Computed values

K2Li2TiSe4 [C2/m] by GGA-PBEsol → elastic-constant Debye temperature T_D 280.6 K
Ag2FeVS4 [Amm2] by MACE-MPA-0 (machine-learned potential) (remark: not the ground state; doubtful) → elastic-constant Debye temperature T_D 171.1 K